[DFT (r2SCAN)] Ti-Cd-Au compound Ti4CdAu (Pmmn), 2 + 2 superlattice: Cd–neighbour distance averaged over the 12 closest atoms = 2.955 Å
[DFT (r2SCAN)] Ag2Cd2InGa (Pm): Cd–neighbour distance averaged over the 12 closest atoms = 3.088 Å